Al1 Be3 Bi2 P1 (P-6m2, #187) / PET-MAD-S 1.6 (machine-learned potential) / volume per atom 19.9 A^3/atom